Computed values

Compound; Symmetry; Functional; Result
titanium oxide sulfate (TiO(SO4)); C2/c, No. 15; DFT (r2SCAN); calculated least direct gap 3.09 eV
WRu2Zn; Fm-3m, No. 225; r2SCAN+DMFT at 600 K with a fixed double counting; magnetic ions' share of the states at the poorer edge of the gap by DMFT, taken as 0 if there is no gap or a wide band sets it 0.00 %